(101)-oriented α-cristobalite SiO2 with a single-silanol surface concentration of 4.9 × 10¹⁴ cm⁻², C atom (in C6H18HfN3OZn; bonded to 3 H and N; one of 6 alike) of the adsorbed product of the step Zn-O-H* + Hf(NMe2)4 → Zn-O-Hf(NMe2)3* + HNMe2 (earlier: ZnMe2 binds at O-H and loses Me as CH4, then H2O replaces the grafted group's Me with OH, releasing CH4), coverage 0.61 per nm² by r2SCAN on r2SCAN+rVV10 geometries (remark: the product may have lower forms) => C Bader charge (ground state) 0.38 e, Bader charge of C with the core hole (hole charge included) -0.76 e, extra electrons in the adsorbate's Bader volumes with the core hole relative to the ground state (overestimate of charge transfer) 0.06, range (max − min) of C 1s shifts over like atoms in the initial-state approximation 0.54 eV